crystal & symmetry & theory & result \\
\hline
CuAg$_{2}$ & No. 129 & DFT (r2SCAN) & ħω_p (intraband, unscreened) 8.77 eV; smallest principal Drude plasma energy ħω_p 8.47 eV; plasmonic figure of merit −ε′/ε″ at 633 nm 4.9; absorptance averaged over the solar spectrum in the opaque limit 14 %; visible light transmittance of a 10 nm film 53 %; width of the hyperbolic frequency range 0.00 eV \\
Mg$_{2}$In$_{5}$Ga$_{2}$ & No. 2 & DFT (r2SCAN) & ħω_p (intraband, unscreened) 6.95 eV; smallest principal Drude plasma energy ħω_p 6.22 eV; energy of the lowest plasmon mode 11.66 eV; plasmonic figure of merit −ε′/ε″ at 633 nm 1.5; absorptance averaged over the solar spectrum in the opaque limit 15 %; visible light transmittance of a 10 nm film 15 % \\
La$_{2}$Rh$_{4}$ZnSn$_{3}$ & No. 115 & DFT (r2SCAN) & ħω_p (intraband, unscreened) 3.57 eV; smallest principal Drude plasma energy ħω_p 2.61 eV; energy of the lowest plasmon mode 13.18 eV; plasmonic figure of merit −ε′/ε″ at 633 nm 0.02; absorptance averaged over the solar spectrum in the opaque limit 43 %; visible light transmittance of a 10 nm film 27 % \\
Au3SiBi & Imma & DFT (r2SCAN) & ħω_p (intraband, unscreened) 5.64 eV; smallest principal Drude plasma energy ħω_p 3.09 eV; energy of the lowest plasmon mode 10.73 eV; plasmonic figure of merit −ε′/ε″ at 633 nm 0.22; absorptance averaged over the solar spectrum in the opaque limit 34 %; visible light transmittance of a 10 nm film 18 % \\
SrSn & Pnma & DFT (r2SCAN) & ħω_p (intraband, unscreened) 2.06 eV; smallest principal Drude plasma energy ħω_p 1.61 eV; energy of the lowest plasmon mode 11.25 eV; absorptance averaged over the solar spectrum in the opaque limit 59 %; visible light transmittance of a 10 nm film 24 %; width of the hyperbolic frequency range 0.00 eV \\
Sr$_{2}$PtP$_{3}$ & No. 69 & DFT (r2SCAN) & ħω_p (intraband, unscreened) 3.20 eV; smallest principal Drude plasma energy ħω_p 1.60 eV; energy of the lowest plasmon mode 13.66 eV; absorptance averaged over the solar spectrum in the opaque limit 59 %; visible light transmittance of a 10 nm film 32 %; width of the hyperbolic frequency range 0.12 eV \\
Bi2InO6 & P321 & DFT (r2SCAN) & ħω_p (intraband, unscreened) 2.34 eV; smallest principal Drude plasma energy ħω_p 1.97 eV; energy of the lowest plasmon mode 1.18 eV; width of the transparent region above the plasmon frequency 0.23 eV; absorptance averaged over the solar spectrum in the opaque limit 74 %; visible light transmittance of a 10 nm film 72 % \\
BaHfSb$_{2}$ & No. 166 & r2SCAN+rVV10 & ħω_p (intraband, unscreened) 2.24 eV; smallest principal Drude plasma energy ħω_p 1.99 eV; energy of the lowest plasmon mode 12.46 eV; absorptance averaged over the solar spectrum in the opaque limit 58 %; visible light transmittance of a 10 nm film 44 %; width of the hyperbolic frequency range 0.00 eV \\
SrZnAl3 & I4mm & DFT (r2SCAN) & ħω_p (intraband, unscreened) 4.59 eV; smallest principal Drude plasma energy ħω_p 2.44 eV; energy of the lowest plasmon mode 12.74 eV; absorptance averaged over the solar spectrum in the opaque limit 41 %; visible light transmittance of a 10 nm film 17 %; width of the hyperbolic frequency range 0.00 eV \\
CaMg$_{12}$ & No. 139 & DFT (r2SCAN) & ħω_p (intraband, unscreened) 4.86 eV; smallest principal Drude plasma energy ħω_p 4.55 eV; energy of the lowest plasmon mode 10.53 eV; plasmonic figure of merit −ε′/ε″ at 633 nm 2.1; absorptance averaged over the solar spectrum in the opaque limit 15 %; visible light transmittance of a 10 nm film 25 % \\
Y$_{3}$Au$_{2}$Ga & No. 123 & DFT (r2SCAN) & ħω_p (intraband, unscreened) 4.24 eV; smallest principal Drude plasma energy ħω_p 3.83 eV; energy of the lowest plasmon mode 12.49 eV; plasmonic figure of merit −ε′/ε″ at 633 nm 0.23; absorptance averaged over the solar spectrum in the opaque limit 41 %; visible light transmittance of a 10 nm film 31 % \\
CaCu$_{5}$ & No. 191 & DFT (r2SCAN) & ħω_p (intraband, unscreened) 6.53 eV; smallest principal Drude plasma energy ħω_p 5.53 eV; energy of the lowest plasmon mode 7.73 eV; plasmonic figure of merit −ε′/ε″ at 633 nm 0.90; absorptance averaged over the solar spectrum in the opaque limit 27 %; visible light transmittance of a 10 nm film 37 % \\